formula & case & functional & remark & result \\
\hline
amorphous SiO2 with 4.1 OH per nm² & reaction Ru(tmm)(CO)3 → Ru(tmm)(CO)2* + CO (Ru(tmm)(CO)3 = tricarbonyl(trimethylenemethane)ruthenium) at a full inhibitor layer of (dimethylamino)trimethylsilane (bound by SiMe3(NMe2) + H* → SiC3H9* + C2H7N; 2.8 per nm²), less one molecule per cell,, 1.45 nm² cell & r²SCAN+rVV10 & one patch of a glass that a learned potential made; the slab has a lower form & d(Ru–O) of the reacting pair at the TS 2.84 Å; d(Ru–C) of the reacting pair at the TS 2.79 Å \\
clean (111) surface of copper & reaction RuO4 → RuO3* + O* at a full inhibitor layer of pyridine (bound by pyridine → C5H4N* + ½ H2; 4.7 per nm²), less one molecule per cell,, 1.48 nm² supercell & r²SCAN+rVV10 & - & d(Ru–O) of the reacting pair at the TS 2.49 Å; d(Ru–Cu) of the reacting pair at the TS 2.64 Å; d(O–Cu) of the reacting pair at the TS 1.93 Å \\